Simulation summary

Q: What does r2SCAN give for V3B4 (#71)?
A: The net magnetic moment is 0.00 μB per atom.

Task: estimate the r2SCAN result for K4TiO4 (#114).
Answer: net magnetic moment 0.00 μB per atom

Q: What does r2SCAN give for a (010)-oriented surface of K3LiGe4 (#62)?
A: The surface energy is 0.21 J/m².

Q: What does r2SCAN+U give for YMoO3 (#161)?
A: The density is 5.94 g/cm³ and the energy above competing phases is 37 meV/atom.

Task: estimate the r2SCAN result for Nb2Mn3Ge (#194).
Answer: bulk modulus 128 GPa

Task: estimate the r2SCAN+rVV10 result for the (11-20) surface of Nb3Te4 (P63/m).
Answer: surface energy 0.80 J/m²

Task: estimate the r2SCAN result for Sr2MgIn2N4 (#11).
Answer: largest atomic moment 0.26 μB, magnetisation 0.00 T and size of the spin polarisation at Fermi level 0.00 %

Q: What does r2SCAN give for ZnZrN (P4/nmm)?
A: The volume is 13.1 Å³ per atom.

Task: estimate the r2SCAN result for tricalcium dinitride (Ca3N2) (#87).
Answer: density 2.08 g/cm³, energy above competing phases 176 meV/atom, cohesive energy 3.94 eV/atom and states at Fermi level 0.25 per eV per atom
As measured, Ca3N2 (γ) has a density of 2.63 g/cm³ (X-ray).

Task: estimate the r2SCAN+U result for RbCr2OsO6 (#182).
Answer: bulk modulus 58 GPa

Task: estimate the r2SCAN result for PbPtO3 (#227).
Answer: shear modulus 61 GPa and Young's modulus 164 GPa

Task: estimate the r2SCAN result for InSi6 (P-3m1).
Answer: formation energy 0.01 eV per atom

Task: estimate the r2SCAN+rVV10 result for Cu4AgZn4Ga (#83).
Answer: density 8.86 g/cm³, energy above competing phases 33 meV/atom, cohesive energy 3.02 eV/atom and states at Fermi level 0.21 per eV per atom

Task: estimate the r2SCAN+D4 result for GeC2Br2 (#164).
Answer: density 3.74 g/cm³, energy above competing phases 38 meV/atom and states at Fermi level 0.01 per eV per atom

Q: What does r2SCAN give for Ta8Mn7In5 (#47)?
A: The net magnetic moment is 0.00 μB per atom.

Task: estimate the r2SCAN result for Y2Mg4C3Se (#13).
Answer: net magnetic moment 0.00 μB per atom

Q: What does HSE06 give for Ba2V3MoO4F17 (#1)?
A: The computed least direct gap is 5.11 eV, the density is 2.64 g/cm³ and the energy above competing phases is 29 meV/atom.

Q: What does r2SCAN give for Ti6IrCu (#12)?
A: The volume is 15.8 Å³ per atom.

Q: What does r2SCAN+rVV10 give for V2Se (#129)?
A: The formation energy is -0.54 eV per atom.

Q: What does r2SCAN give for Pa2AlC2 (#139)?
A: The computed band gap is 0.00 eV.

Q: What does r2SCAN+rVV10 give for Ca2SnS4 (#55)?
A: The bulk modulus is 63 GPa.

Q: What does r2SCAN give for SrBi2NiSe5 (#62)?
A: The computed least direct gap is 0.93 eV.

Task: estimate the r2SCAN linear response result for ThFe4Ni8 (I4/mmm) (transition: Curie).
Answer: mean-field Curie temperature by linear response 1883 K, Curie-Weiss temperature by linear response 1883 K, magnon bandwidth by linear response 385 meV and spin-wave stiffness by linear response 588 meV Å²

Q: What does r2SCAN give for CaLa2MoO6 (#14)?
A: The bulk modulus is 148 GPa.